Computed values

monoclinic gallium sesquioxide, N_{i}, charge 0, at a 3-fold site of O, C1 symmetry, local vibrational mode: the only one, mainly a stretch of O-N | r2SCAN (remark: its lab check passed, but had no case like this) | ν_harm: 1252 1/cm | localised-mode wavenumber in the harmonic approximation for ¹⁵N rather than ¹⁴N on the defect's N site: 1230 1/cm | harmonic vibrational frequency with ¹⁸O substituted for ¹⁶O at an O site 1.33 Å from the defect N atom: 1218 1/cm
AlH(CH3)2F adspecies on the Al termination of Al3Ta(110) | RPBE//rev-vdW-DF2 (remark: the same calculation in rev-vdW-DF2 missed its lab check) | formation energy relative to Al(s), CH4(g), HF(g) and H2(g): -1.05 eV
gas-phase electron–MoCl2Br2 collision process yielding the MoCl2Br⁺ fragment ion, a neutral Br atom and 2 free electrons | r²SCAN-D4//ωB97X-D3(BJ) (remark: not checked against measurements) | minimum energy thermochemically required for the reaction at 0 K: 11.75 eV
the gas-phase dissociative electron attachment e⁻ + SiMe3(NH2) → SiMe3⁻ + NH2 | r²SCAN-D4//ωB97X-D3(BJ) (remark: not checked against measurements) | minimum energy thermochemically required for the reaction at 0 K: 3.66 eV
gas-phase reaction InCl2(hmds) → InCl2 + hmds, hmds: bis(trimethylsilyl)amido | PBE0-D3(BJ) | In-N bond length to the leaving ligand in the reactant: 2.017 Å | total Wiberg-Mayer bond order to the dissociating ligand: 0.81 | relaxed stretching force constant of the bond being broken: 280 N/m | Bader charge of the leaving ligand in the reactant: -0.47 e | electronic dissociation energy with fragments kept at their geometries in the reactant: 324 kJ/mol
loss of one H atom from adsorbed SiH2F2 to the surface, forming SiHF2* and H*, on Si-terminated TaSi2(10-12) | r²SCAN+rVV10//rev-vdW-DF2 (remark: not checked against measurements) | reaction energy with each species adsorbed separately: -0.23 eV
product complex of the vapor-phase ligand redistribution Ga(CH3)3 + AlI3 → Ga(CH3)2I + Al(CH3)I2, S = 0 | ωB97X-D3(BJ) | interatomic distance R(Ga-C) for the bond cleaved during the reaction: 4.42 Å | Mayer bond order of the Ga–C bond broken in the reaction: 0.00 | interatomic distance R(Al-I) for the bond cleaved during the reaction: 2.61 Å | Mayer bond order of the Al–I bond broken in the reaction: 0.73 | Ga–I separation for the bond created by the reaction: 2.70 Å | Ga-I MBO (bond formed on reaction): 0.53
F⁻ production by DEA to gas-phase GeF3 with GeF2 as the neutral fragment | PBE0-D3(BJ)//ωB97X-D3(BJ) (remark: not checked against measurements) | minimum energy thermochemically required for the reaction at 0 K: -0.37 eV
gas-phase abstraction Ru(EtCp)2 + CH3 → Ru(cyclo[C(CHCH3)CHCHCHCH])(EtCp) + CH4 | PBE0-D3(BJ)//ωB97X-D3(BJ) (remark: the same calculation in ωB97M-V missed its lab check on transition metals' reaction enthalpies) | ΔH_rxn at 298 K: -65.8 kJ/mol
a-SiCN:H with 39 at.% H (modeled as Si36N22C28H54), one He atom, TS structure at the bottleneck window of one cell, a ring made up of 12 Si, 5 C and 7 N, centered 1.76 Å from the nearest atom of the guest-free glass, shortest contact r(He···H) = 1.93 Å | r²SCAN+rVV10 (remark: the glass is a bond-switching model) | harmonic wavenumber ν̃ of the highest-frequency guest mode in a rigid glass matrix: 570 1/cm | 2nd highest harmonic frequency of the guest (host atoms fixed): 190 1/cm
Al on Ga's site with added F near the interface of amorphous Al2O3 on amorphous InGaZnO4, 0.4 Å into the amorphous InGaZnO4 from interface 1 | TASK (remark: one site in one model; a metastable level in HSE06; the glass itself may hold the carrier; includes a wider rearrangement of the stack; the same calculation in HSE06 missed its lab check) | Et − Ev (0/-1), a-InGaZnO4: 0.04 eV
gas-phase reaction Al(CH3CH(CH2)CH3)2F → Al(CH3CH(CH2)CH3)F + CH3CH(CH2)CH3 | ωB97M(2)//PBE0-D3(BJ) (remark: not checked against measurements) | enthalpy of reaction at 298 K: 333.8 kJ/mol
the gas-phase reaction Ir(EtCp)(C2H4)2 + NH3 → Ir(NH2)(C2H4)2 + EtCpH | ωB97M(2)//PBE0-D3(BJ) (remark: not checked against measurements; the saddle lies below the separated products; the barrier from the reactants' complex may be much higher) | ΔH‡ (298 K), one step, relative to separated reactants: 173.0 kJ/mol
gaseous RuO2, name: ruthenium dioxide | ωB97M-V//ωB97X-D3(BJ) | ruthenium 4d content of the orbital vacated by vertical electron removal: 83 % | oxygen 2p content of the orbital vacated by vertical electron removal: 16 % | r_rms (ionized orbital, vertical ionization): 1.1 Å
Si3N4/Al0.25Ga0.75N structure with polar interfaces, N atom (bonded to 3 Ga at 1.86 to 1.88 Å; 4.0 Å from the defect's centre; 0.8 Å into the Al0.25Ga0.75N from the interface at the N face (000-1) of Al0.25Ga0.75N) at a Si dangling bond (backed by three N) (charge -1; 1.0 Å into the amorphous Si3N4 from the interface at the N face (000-1) of Al0.25Ga0.75N) in a stack | PBEsol ΔSCF on HSE06 geometries (remark: atoms' shifts narrowly missed their lab check; one small model of the interface) | N 1s binding energy shift with respect to the same atom without the defect: -0.35 eV | N 1s core-level shift in the initial-state approximation, with respect to the same atom in the absence of the defect: -0.36 eV | final-state component of the N 1s CLS vs. the same atom in the defect-free cell: 0.01 eV
Al_i in amorphous Si4O5N2, EF halfway between the valence and conduction band edges | HSE06 on r²SCAN geometries (remark: not checked against measurements; a learned potential made the glass) | thermodynamically stable charge state: 1 e
2H-tungsten(IV) selenide, Cu_{i}, using elemental reference phases for the atomic chemical potentials | rev-vdW-DF2 with HSE06 band edges (remark: a lower state may be missing; not checked against measurements) | formation energy with the Fermi level at midgap: 1.52 eV | most stable charge state with the Fermi level at midgap: 1 e
regular Si-O bond near the interface of SiO2 on Si0.5Ge0.5(001) strained to Si, 0.6 Å into the Si0.5Ge0.5 from interface 1, total charge 0, reaction: Si-O + H2 → Si-H + H-O | r²SCAN+rVV10 (remark: one path at one site in one model; not checked against measurements) | reverse activation energy: 0.67 eV
gaseous AlMe(NEt2), name: (diethylamido)(methyl)aluminium | PBE0-D3(BJ)//ωB97X-D3(BJ) (remark: not checked against measurements) | vertical ionisation energy (VIE): 7.09 eV | adiabatic ionisation energy: 5.75 eV | vertical electron affinity: 0.58 eV | EA (adiabatic): 0.92 eV | vertical detachment energy of the anion: 1.17 eV
gaseous YCl3(OMe2)⁻, doublet, anion of: trichloro(dimethyl ether)yttrium | ωB97X-D3(BJ) | zero-point energy EZP: 2.309 eV
a 3-atom Co cluster on α-cristobalite SiO2(101) with 4.9 F per nm², lowest heaped or upright form | r²SCAN+rVV10 | minimum Co–Co distance within the cluster: 2.16 Å | min. distance to a surface fluorine atom: 1.99 Å | sum of the Bader charges of the cluster atoms: 0.84 e | Σm_Hirshfeld over the cluster atoms (spin only): 6.8 μB | metal–support adhesion energy of the whole cluster, with the free cluster held in its adsorbed shape (positive if bound): 1.12 eV
the third transition state in the aqueous cleavage of the Si-O bond of Si(NHSiH3)2(OH)-OSiH3 (a cluster model of silicon oxynitride) by H3PO4, 3 further explicit waters, etchant at 1 mol/L, associative path; at this point: Si-O forms | B3LYP-D4/C-PCM | Si-O bond distance (bond to the leaving group): 1.651 Å | imaginary-mode frequency νi (magnitude): 59 1/cm | forming Si–O bond distance: 2.958 Å | angle between the incoming and leaving groups at the reaction center: 166 deg
gaseous ZnEtBr, name: bromo(ethyl)zinc | binary-encounter-Bethe (BEB) theory on Hartree-Fock orbitals with an ωB97M-V threshold (remark: not checked against measurements) | total ionisation cross section σ_ion for 70 eV electrons: 12.2 Å² | total ionisation cross section σ_ion for 100 eV electrons: 11.8 Å² | total ionisation cross section σ_ion for 200 eV electrons: 9.42 Å² | total ionisation cross section σ_ion for 500 eV electrons: 5.72 Å² | total ionisation cross section σ_ion for 1000 eV electrons: 3.56 Å²
the midpoint of the slip by 1/6[11-2] on (111) in a random fcc Ag0.917In0.083 alloy, without segregation | RPBE on r²SCAN geometries (remark: not checked against measurements) | GSFE: 73.0 mJ/m²